DFT results

| Formula | Space group | System | Theory | Result |
|---|---|---|---|---|
| antiperovskite lithium oxide chloride | - | +1.5% equibiaxial strain in (111) | DFT-PBEsol | cell volume per atom 11.6 Å^3/atom |
| Sb5AlP6 | Pm | - | DFT (LDA) | calculated band gap E_g 0.00 eV |
| Ru2Al3 | P6_3/mmc | - | DFT-PBEsol | density of states N(E) averaged over approximately E_F ± 0.2 eV 0.504 states/eV per atom |
| YCr3Fe4O12 | C2/m | - | DFT-r2SCAN | magnetization M 0.15 Bohr magnetons per atom |